Simulation summary

monoclinic SrPtIn₄ in P2₁/m, monoclinic, neutral Oᵢ defect, 24-atom cell, from the pure elements by OFR2 (remark: doubtful: it includes the strain energy of another functional's geometry) → defect formation enthalpy ΔH_f -2.65 eV
La2AsSe in P4/mmm, (110) surface, 9.1 Å film by HISS (remark: doubtful) → electronic density of states near the Fermi level (within about 0.2 eV) 0.259 states/eV per atom
orthorhombic CuAg₃TiTe₄ in I222, orthorhombic by PBEsol → median photon energy of the optical transitions 2.751 eV, E_mix (ref. Cu₄TiTe₄ and Ag₄TiTe₄, both I4̄2m) -9.683 meV atom⁻¹
Y4SeS2 in R-3m by PBEsol → lowest q = 0 optical phonon frequency ν_opt (minus sign if imaginary) 65.74 cm⁻¹
monoclinic Co₂Ni₂Ge₃Si₅ in Cm, monoclinic by PET-OMat-S (machine-learned potential) → arithmetic mean of the Voigt and Reuss shear moduli 41.30 GPa, VRH-averaged elastic modulus E 113.1 GPa, Poisson's ratio (Voigt–Reuss–Hill average) 0.369
SrCa4S5 in C2/m by PET-MAD-S 1.6 (machine-learned potential) → bulk modulus 58 GPa
orthorhombic Sb₄Se₃Te₃ in Immm, orthorhombic, (100) surface plane, 8.5 Å film by HLE17 (remark: doubtful) → electronic density of states near the Fermi level (within about 0.2 eV) 0.407 states/eV per atom
Sc₂ZnGa, (110) film, about 9 Å thick, with Al for the outermost Ga by WC → electronic density of states near the Fermi level (within about 0.2 eV) 0.983 states/eV per atom
tetragonal MgAg₂SiTe₄ in I4̄2m, tetragonal, (100) surface plane, 15.7 Å film by r²SCAN → electron affinity (EA) 5.01 eV
orthorhombic Zr₃Ga₅ in Cmcm, orthorhombic by r²SCAN+SOC → electronic density of states near the Fermi level (within about 0.4 eV) 0.358 states/eV per atom
cubic Ca₆SnO₈ in Fm3̄m, cubic, P_O defect (6-fold site), 1 in 16 by mTASK → cell spin magnetic moment 1 μB, largest local spin magnetic moment μ_spin 0.365 μB
Ti8PdSi2Sb4 in C2 by r²SCAN → electronic density of states near the Fermi level (within about 0.4 eV) 0.833 states/eV per atom
rhombohedral BaSrPdAl in R3m, rhombohedral by HSE03 → electronic density of states near the Fermi level (within about 0.2 eV) 0.847 states/eV per atom, average band velocity magnitude at E_F 3.652 10⁵ m/s
orthorhombic Ag₂SiO₃ in Pmmn, orthorhombic by r²SCAN → calculated band gap E_g 0.26 eV
Hf4VN4 in I4/m, (100) surface, 13.8 Å film by PBEsol → surface energy γ 2.21 J/m^2
hexagonal La₁₀Sn₃Sb₃ in P6̄2m, hexagonal by r²SCAN → electronic density of states near the Fermi level (within about 0.4 eV) 0.975 states/eV per atom